DFT results

[rev-vdW-DF2//r²SCAN+rVV10] otherwise H-passivated Si(110) surface, reaction SiHCl3(g) → SiHCl2* + Cl* (dissociative adsorption) at two top atoms that surface each other across a trough (bare Si and bare Si), 1.25 nm² surface cell (remark: not checked against measurements): adsorption energy of the reactant before it reacts (negative values mean binding) = -0.31 eV, reaction energy ΔE, separated reactants → product = -2.23 eV
[r²SCAN+rVV10] β-Si3N4(0001) with 6.0 NH2 and 6.0 NH per nm², reaction N-H* + SiH3(NMe2) → N-SiH3* + HNMe2 (first ligand exchange), 1.50 nm² cell (remark: not checked against measurements): ΔE_ads of the pre-reaction complex (negative when bound) = -0.39 eV, reaction energy with reactants and products at infinite separation = -0.32 eV, ΔE (separated reactants → adsorbed products, before desorption) = -0.61 eV, desorption energy of the gaseous byproduct = 0.29 eV
[HSE06-D3(BJ)//r²SCAN+rVV10 with a CCSD(T) cluster correction] OH-terminated SiO₂(101) (α-cristobalite, single silanols, 4.9 OH nm⁻²), etch step (*O)3ZrF + HF(g) → (*O)2ZrF2···*OH (HF adding across the Zr-O back bond; Zr in place of the reacting Si atom), 1.63 nm² surface cell (remark: not checked against measurements; a lower adsorbed state, with the proton already passed, may exist): ΔE_ads prior to reaction (< 0 when bound) = -0.82 eV
[HSE06-D3(BJ)//r²SCAN+rVV10 with a ωB97M-V cluster correction] otherwise H-covered Ge(110), reaction SiCl4(g) → SiCl3* + Cl* (dissociative adsorption) at two bonded surface atoms (bare Ge and bare Ge), 1.36 nm² cell (remark: not checked against measurements): adsorption energy of the reactant before it reacts (negative values mean binding) = -0.49 eV, reaction energy ΔE, separated reactants → product = -1.66 eV
[RPBE//r²SCAN+rVV10] Cl-covered Si(001)-2×1, reaction H(g) + Cl* → HCl(g) (abstraction by a radical) at a surface Ge atom next to Si, 2.36 nm² cell (remark: not checked against measurements): adsorption energy of the reactant before it reacts (negative values mean binding) = 0.07 eV, energy of the separated products relative to the separated reactants = -1.25 eV, reaction energy ΔE, separated reactants → adsorbed products (before desorption) = -1.18 eV, desorption energy E_des (gaseous product) = -0.06 eV
[HSE06-D3(BJ)//r²SCAN+rVV10] (0001) surface of fluorinated α-Al₂O₃, 15.3 F atoms/nm², ligand transfer F* + HCOOH → HCOO* + HF, which hands HCOO to a top Al atom (originally bonded to 3 O and 3 F), 1.37 nm² surface cell (remark: not checked against measurements): ΔE_ads before reaction (negative if bound) = -0.26 eV